Calculated properties

FeSb2 (I4/mcm) / PET-OMat-S (machine-learned potential) / wavenumber of the lowest-lying optical phonon at the Brillouin zone centre (negative if imaginary): 42.52 cm^-1